Formula & Symmetry & System & Functional & Remark & Result \\
\hline
Si & - & Ga$_{Si}$–B$_{Si}$, ground-state structure at each charge state q & DD-r2SCAN & the pair may not be bound & lowest principal value of the defect elastic dipole, q = -2, Fermi energy at the valence-band maximum (expansion positive) -9.2 eV; middle of the three eigenvalues of the elastic dipole P, charge state q = -2, Fermi level pinned at the VBM, P > 0 for expansion -9.2 eV; highest principal component of the elastic dipole tensor, P$_{max}$ (charge state -2, Fermi level at the valence band maximum, positive for expansion of the host) -8.6 eV \\
α-Al2O3 & R-3c & Y on Al's site, in its lowest form at each charge & HSE06 & not checked against measurements & minimum principal component of the elastic dipole tensor for q = 0 (positive = expansive) 14.3 eV; second-largest principal component of the elastic dipole tensor for charge state 0 (positive if the defect expands the lattice) 24.8 eV; largest principal value of the elastic dipole tensor in charge state 0 (positive for lattice expansion) 24.8 eV \\
monoclinic O$_2$Zr & - & point defect H$_{i}$, in the lowest-lying minimum on its diffusion path & r2SCAN & not checked against measurements & lowest principal value of the defect elastic dipole, q = -1, Fermi energy at the valence-band maximum (expansion positive) -1.4 eV; middle of the three eigenvalues of the elastic dipole P, charge state q = -1, Fermi level pinned at the VBM, P > 0 for expansion 3.2 eV; highest principal component of the elastic dipole tensor, P$_{max}$ (charge state -1, Fermi level at the valence band maximum, positive for expansion of the host) 8.9 eV \\
4H-CSi & - & F$_{C}$–C$_{Si}$, ground-state structure at each charge state q & r2SCAN & not checked against measurements & lowest principal value of the defect elastic dipole, q = +1, Fermi energy at the valence-band maximum (expansion positive) -14.1 eV; middle of the three eigenvalues of the elastic dipole P, charge state q = +1, Fermi level pinned at the VBM, P > 0 for expansion -3.2 eV; highest principal component of the elastic dipole tensor, P$_{max}$ (charge state +1, Fermi level at the valence band maximum, positive for expansion of the host) 6.8 eV \\
GaInO$_4$Zn & P2/m, No. 10 & point defect Zn$_{In}$, cation-ordered cell, minimum-energy defect configuration for every charge state & r2SCAN & not checked against measurements & lowest principal value of the defect elastic dipole, q = -1, Fermi energy at the valence-band maximum (expansion positive) -7.4 eV; middle of the three eigenvalues of the elastic dipole P, charge state q = -1, Fermi level pinned at the VBM, P > 0 for expansion -5.7 eV; highest principal component of the elastic dipole tensor, P$_{max}$ (charge state -1, Fermi level at the valence band maximum, positive for expansion of the host) -4.8 eV \\
monoclinic HfO$_2$ & P2$_1$/c, No. 14 & point defect N$_{O}$, ground-state structure at each charge state q & DD-r2SCAN & the supercell may bias an open shell's anisotropy; not checked against measurements & lowest principal value of the defect elastic dipole, q = +4, Fermi energy at the valence-band maximum (expansion positive) 2.1 eV; middle of the three eigenvalues of the elastic dipole P, charge state q = +4, Fermi level pinned at the VBM, P > 0 for expansion 13.4 eV; highest principal component of the elastic dipole tensor, P$_{max}$ (charge state +4, Fermi level at the valence band maximum, positive for expansion of the host) 17.6 eV \\
cubic diamond (C) & - & point defect Co$_{i}$, in the lowest-lying minimum on its diffusion path & PBEsol & a rival form or path lies close; the same calculation in r2SCAN missed its lab check & lowest principal value of the defect elastic dipole, q = +1, Fermi energy at the valence-band maximum (expansion positive) 28.3 eV; middle of the three eigenvalues of the elastic dipole P, charge state q = +1, Fermi level pinned at the VBM, P > 0 for expansion 38.9 eV; highest principal component of the elastic dipole tensor, P$_{max}$ (charge state +1, Fermi level at the valence band maximum, positive for expansion of the host) 53.4 eV \\
β-Si3N4 & P63/m & interstitial Ge, in the lowest form on its migration path & PBEsol & not checked against measurements & minimum principal component of the elastic dipole tensor for q = 0 (positive = expansive) 3.9 eV; second-largest principal component of the elastic dipole tensor for charge state 0 (positive if the defect expands the lattice) 8.0 eV; largest principal value of the elastic dipole tensor in charge state 0 (positive for lattice expansion) 8.0 eV \\
hexagonal La$_2$O$_3$ & - & point defect Sr$_{La}$, ground-state structure at each charge state q & r2SCAN & not checked against measurements & lowest principal value of the defect elastic dipole, q = -1, Fermi energy at the valence-band maximum (expansion positive) 0.0 eV; middle of the three eigenvalues of the elastic dipole P, charge state q = -1, Fermi level pinned at the VBM, P > 0 for expansion 3.1 eV; highest principal component of the elastic dipole tensor, P$_{max}$ (charge state -1, Fermi level at the valence band maximum, positive for expansion of the host) 3.1 eV \\
CaF$_2$ & Fm$\bar{3}$m, No. 225 & H$_{i}$–O$_{F}$, ground-state structure at each charge state q & DD-r2SCAN & the supercell may bias an open shell's anisotropy; not checked against measurements & lowest principal value of the defect elastic dipole, q = +1, Fermi energy at the valence-band maximum (expansion positive) 1.3 eV; middle of the three eigenvalues of the elastic dipole P, charge state q = +1, Fermi level pinned at the VBM, P > 0 for expansion 3.4 eV; highest principal component of the elastic dipole tensor, P$_{max}$ (charge state +1, Fermi level at the valence band maximum, positive for expansion of the host) 8.4 eV \\
AlN & - & point defect Ga$_{i}$, in the lowest-lying minimum on its diffusion path & HSE06 & a rival form or path lies close; not checked against measurements & lowest principal value of the defect elastic dipole, q = +3, Fermi energy at the valence-band maximum (expansion positive) 4.6 eV; middle of the three eigenvalues of the elastic dipole P, charge state q = +3, Fermi level pinned at the VBM, P > 0 for expansion 7.0 eV; highest principal component of the elastic dipole tensor, P$_{max}$ (charge state +3, Fermi level at the valence band maximum, positive for expansion of the host) 29.6 eV \\
alpha-MoSi2 & I4/mmm & B on Si's site & r2SCAN & not checked against measurements & lowest eigenvalue of the elastic dipole tensor (positive for lattice expansion) -9.2 eV; middle principal value of the elastic dipole tensor P$_{ij}$ (positive = expands the crystal) -9.2 eV; maximum eigenvalue of the elastic dipole tensor P$_{ij}$ (positive = expansive) -3.7 eV \\
rutile O$_2$Sn & P4$_2$/mnm, No. 136 & V$_{O}$–F$_{O}$, ground-state structure at each charge state q & r2SCAN & the pair may not be bound; not checked against measurements & lowest principal value of the defect elastic dipole, q = +3, Fermi energy at the valence-band maximum (expansion positive) -12.7 eV; middle of the three eigenvalues of the elastic dipole P, charge state q = +3, Fermi level pinned at the VBM, P > 0 for expansion 9.3 eV; highest principal component of the elastic dipole tensor, P$_{max}$ (charge state +3, Fermi level at the valence band maximum, positive for expansion of the host) 15.0 eV \\
N$_2$OSi$_2$ & Cmc2$_1$, No. 36 & point defect Sb$_{Si}$, ground-state structure at each charge state q & r2SCAN & not checked against measurements & lowest principal value of the defect elastic dipole, q = -1, Fermi energy at the valence-band maximum (expansion positive) 2.8 eV; middle of the three eigenvalues of the elastic dipole P, charge state q = -1, Fermi level pinned at the VBM, P > 0 for expansion 14.5 eV; highest principal component of the elastic dipole tensor, P$_{max}$ (charge state -1, Fermi level at the valence band maximum, positive for expansion of the host) 27.4 eV \\
Ge & - & point defect B$_{i}$, in the lowest-lying minimum on its diffusion path & PBEsol & a rival form or path lies close; the same calculation in r2SCAN missed its lab check & lowest principal value of the defect elastic dipole, q = +1, Fermi energy at the valence-band maximum (expansion positive) 1.9 eV; middle of the three eigenvalues of the elastic dipole P, charge state q = +1, Fermi level pinned at the VBM, P > 0 for expansion 7.3 eV; highest principal component of the elastic dipole tensor, P$_{max}$ (charge state +1, Fermi level at the valence band maximum, positive for expansion of the host) 13.7 eV \\
Ru & - & point defect Pd$_{Ru}$ & RPBE & the same calculation in PBEsol missed its lab check & lowest eigenvalue of the elastic dipole tensor (positive for lattice expansion) 2.2 eV; middle principal value of the elastic dipole tensor P$_{ij}$ (positive = expands the crystal) 2.2 eV; maximum eigenvalue of the elastic dipole tensor P$_{ij}$ (positive = expansive) 3.3 eV \\
α-quartz O$_2$Si & - & point defect P$_{O}$, ground-state structure at each charge state q & r2SCAN & the spin is unsure; the supercell may bias an open shell's anisotropy; not checked against measurements & lowest principal value of the defect elastic dipole, q = +1, Fermi energy at the valence-band maximum (expansion positive) -0.7 eV; middle of the three eigenvalues of the elastic dipole P, charge state q = +1, Fermi level pinned at the VBM, P > 0 for expansion 2.7 eV; highest principal component of the elastic dipole tensor, P$_{max}$ (charge state +1, Fermi level at the valence band maximum, positive for expansion of the host) 12.2 eV \\
MnP-type NiSi & - & point defect Sb$_{Si}$ & PBEsol & not checked against measurements & lowest eigenvalue of the elastic dipole tensor (positive for lattice expansion) 9.9 eV; middle principal value of the elastic dipole tensor P$_{ij}$ (positive = expands the crystal) 12.6 eV; maximum eigenvalue of the elastic dipole tensor P$_{ij}$ (positive = expansive) 12.9 eV \\
AsGa & - & V$_{As}$–N$_{As}$, ground-state structure at each charge state q & r2SCAN & - & lowest principal value of the defect elastic dipole, q = +1, Fermi energy at the valence-band maximum (expansion positive) -24.0 eV; middle of the three eigenvalues of the elastic dipole P, charge state q = +1, Fermi level pinned at the VBM, P > 0 for expansion -14.6 eV; highest principal component of the elastic dipole tensor, P$_{max}$ (charge state +1, Fermi level at the valence band maximum, positive for expansion of the host) -9.3 eV \\
rutile GeO2 & P42/mnm & interstitial N, in the lowest form on its migration path & r2SCAN & not checked against measurements & lowest principal value of the defect elastic dipole, q = +1, Fermi energy at the valence-band maximum (expansion positive) 3.5 eV; middle of the three eigenvalues of the elastic dipole P, charge state q = +1, Fermi level pinned at the VBM, P > 0 for expansion 20.9 eV; highest principal component of the elastic dipole tensor, P$_{max}$ (charge state +1, Fermi level at the valence band maximum, positive for expansion of the host) 34.1 eV \\
GaN & - & V$_{Ga}$–O$_{N}$, ground-state structure at each charge state q & DD-r2SCAN & not checked against measurements & lowest principal value of the defect elastic dipole, q = -2, Fermi energy at the valence-band maximum (expansion positive) 1.3 eV; middle of the three eigenvalues of the elastic dipole P, charge state q = -2, Fermi level pinned at the VBM, P > 0 for expansion 2.6 eV; highest principal component of the elastic dipole tensor, P$_{max}$ (charge state -2, Fermi level at the valence band maximum, positive for expansion of the host) 5.3 eV \\
β-Ga2O3 & C2/m & interstitial O next to interstitial O, in its lowest form at each charge & r2SCAN & not checked against measurements & lowest principal value of the defect elastic dipole, q = +2, Fermi energy at the valence-band maximum (expansion positive) 12.5 eV; middle of the three eigenvalues of the elastic dipole P, charge state q = +2, Fermi level pinned at the VBM, P > 0 for expansion 17.7 eV; highest principal component of the elastic dipole tensor, P$_{max}$ (charge state +2, Fermi level at the valence band maximum, positive for expansion of the host) 25.4 eV \\
Rh & - & V$_{Rh}$–Zn$_{Rh}$, in the lowest-lying minimum on its diffusion path & PBEsol & a rival form or path lies close; this method missed its lab check & lowest eigenvalue of the elastic dipole tensor (positive for lattice expansion) -9.0 eV; middle principal value of the elastic dipole tensor P$_{ij}$ (positive = expands the crystal) -8.6 eV; maximum eigenvalue of the elastic dipole tensor P$_{ij}$ (positive = expansive) -8.2 eV \\
bixbyite In$_2$O$_3$ & Ia$\bar{3}$, No. 206 & point defect Ge$_{In}$, ground-state structure at each charge state q & DD-r2SCAN & not checked against measurements & lowest principal value of the defect elastic dipole, q = +1, Fermi energy at the valence-band maximum (expansion positive) -13.5 eV; middle of the three eigenvalues of the elastic dipole P, charge state q = +1, Fermi level pinned at the VBM, P > 0 for expansion -13.5 eV; highest principal component of the elastic dipole tensor, P$_{max}$ (charge state +1, Fermi level at the valence band maximum, positive for expansion of the host) -9.3 eV \\
C54 Si$_2$Ti & Fddd, No. 70 & point defect Mn$_{Ti}$ & PBEsol & not checked against measurements & lowest eigenvalue of the elastic dipole tensor (positive for lattice expansion) -8.4 eV; middle principal value of the elastic dipole tensor P$_{ij}$ (positive = expands the crystal) -8.4 eV; maximum eigenvalue of the elastic dipole tensor P$_{ij}$ (positive = expansive) -7.3 eV \\
c-BN & - & V$_{B}$–O$_{N}$, ground-state structure at each charge state q & r2SCAN & not checked against measurements & lowest principal value of the defect elastic dipole, q = -1, Fermi energy at the valence-band maximum (expansion positive) -2.6 eV; middle of the three eigenvalues of the elastic dipole P, charge state q = -1, Fermi level pinned at the VBM, P > 0 for expansion 4.7 eV; highest principal component of the elastic dipole tensor, P$_{max}$ (charge state -1, Fermi level at the valence band maximum, positive for expansion of the host) 5.5 eV \\
zinc-blende SiGe & F-43m & Ir on Si's site, an ordered alloy, in its lowest form at each charge & DD-r2SCAN & the same atoms are lower as another defect; the spin is unsure; not checked against measurements & lowest principal value of the defect elastic dipole, q = -1, Fermi energy at the valence-band maximum (expansion positive) -6.0 eV; middle of the three eigenvalues of the elastic dipole P, charge state q = -1, Fermi level pinned at the VBM, P > 0 for expansion -5.0 eV; highest principal component of the elastic dipole tensor, P$_{max}$ (charge state -1, Fermi level at the valence band maximum, positive for expansion of the host) 10.0 eV \\
wurtzite ZnO & P63mc & Sn on Zn's site, in its lowest form at each charge & HSEsol & unreliable, as a carrier is only weakly bound; not checked against measurements & lowest principal value of the defect elastic dipole, q = +1, Fermi energy at the valence-band maximum (expansion positive) 11.0 eV; middle of the three eigenvalues of the elastic dipole P, charge state q = +1, Fermi level pinned at the VBM, P > 0 for expansion 12.8 eV; highest principal component of the elastic dipole tensor, P$_{max}$ (charge state +1, Fermi level at the valence band maximum, positive for expansion of the host) 12.8 eV \\
θ-Al$_2$Cu & - & point defect Pt$_{Cu}$ & r2SCAN & not checked against measurements & lowest eigenvalue of the elastic dipole tensor (positive for lattice expansion) 3.5 eV; middle principal value of the elastic dipole tensor P$_{ij}$ (positive = expands the crystal) 3.5 eV; maximum eigenvalue of the elastic dipole tensor P$_{ij}$ (positive = expansive) 5.0 eV \\